At the a mean-field microkinetic model on RPBE//rev-vdW-DF2 (worse than guessing on published processes) level, thermal ALD of ruthenium films on the Ru(10-15) substrate by sequential exposures to [Ru(acac)3] and B2H6 (doses: 10 Pa for 2 s then 100 Pa for 10 s, with 5 s purges, acac: acetylacetonate) (remark: this model missed its lab check; every site acts as a step edge in the model; the precursor already loosens a ligand as it lands; the model has no sink for the precursor's carbon, so any that stays limits growth; saturation is unsure, as dense layers rebuild the surface; no growth of Ru, with solid B favoured; that may be false, as this functional puts deposition too far uphill) shows a net Ru growth per cycle (100 °C) of 0.00 atoms/nm², a net Ru growth per cycle (200 °C) of 0.00 atoms/nm², a net Ru growth per cycle (300 °C) of 0.00 atoms/nm² and a net Ru growth per cycle (400 °C) of 0.00 atoms/nm².